Computed values

ordered Ge0.25Si0.75 in P-4m2, Li_{Si}, an ordered alloy, on the 2g site with 2 Si + 2 Ge neighbours at a mean 2.38 Å; HSE06; nearest-neighbour Li–Si distance, charge state +1: 2.49 angstrom; Li dopant offset from the lattice site at q = +1: 0.46 angstrom; nearest-neighbour Li–Si distance, charge state 0: 2.36 angstrom; Li dopant offset from the lattice site at q = 0: 0.46 angstrom; nearest-neighbour Li–Si distance, charge state -1: 2.34 angstrom; Li dopant offset from the lattice site at q = -1: 0.31 angstrom